| crystal | symmetry | system | theory | remark | density of states within about 0.2 eV of the Fermi energy [states/eV per atom] |
|---|---|---|---|---|---|
| PdAs2 | #139 | 2D sheet, 2-layer-thick film | PBE+D3(BJ) | doubtful | 0.390 |